| formula | case | theory | remark | result |
|---|---|---|---|---|
| H/Ge(110) at a coverage of one H on every top-layer Ge atom | etch step (*Ge)(*GeH)2Ge• + CH3F(g) → (*Ge)(*GeH)2GeF + CH3(g) (the dangling bond taking F from CH3F), 1.36 nm² slab model | r2SCAN+rVV10 | - | Ge-F distance at the transition state (a bond that the reaction forms) 2.06 Å; fluorine–carbon separation in the transition state for the bond that breaks 1.76 Å; lower limit on the imaginary-mode frequency ν<sub>i</sub> at the saddle point 662 cm-1 |
| indium zinc oxide (amorphous, 1 In per 3 Zn) | In atom (bonded to 6 O; 3.18 Å from the defect) at an O vacancy with one H 3.9 Å away (charge -1; as H on metal; the missing O was bonded to 1 In and 3 Zn; the metals nearest to the vacant site are Zn at 1.5 Å, Zn at 1.7 Å, Zn at 1.8 Å, Zn at 2.6 Å and Zn at 2.9 Å) | HSE06 on r2SCAN geometries | such values missed their lab check, which had only other elements; a learned potential made the glass; metals trap two of the electrons, and in HSE06 such forms are almost never as stable as charge +1 | ¹¹⁵In NQCC (C_Q) -127 MHz |